{"compound": "an O vacancy near the interface of amorphous HfO2 on amorphous InGa3Zn2O8", "system": "0.2 Å into the amorphous HfO2 from interface 1, total charge +2, reaction: H in the O vacancy + H on a nearby anion → the vacancy + H2", "method": "DFT-HSE06", "remark": "one path at one site in one model; an end point may not be fully relaxed; the reactants have a lower arrangement; not checked against measurements", "forward barrier [eV]": 0.29}
{"compound": "the reaction Si2* → 2 Si* on Si-terminated C54-TiSi2(111)", "method": "harmonic transition-state theory on r2SCAN+rVV10//rev-vdW-DF2", "remark": "the same calculation in rev-vdW-DF2 missed its lab check on barriers; the surface itself rearranges; the saddle has no imaginary mode on a rigid slab", "log10 of the backward rate constant in s⁻¹ (300 °C, per site at unit coverages)": 10.8}